DFT results

Q: What does MACE-MPA-0+D3(BJ) (machine-learned potential) give for monoclinic Mo1 S6 Se2 W3 in Cm?
A: The volume per atom is 18.5 Å^3/atom.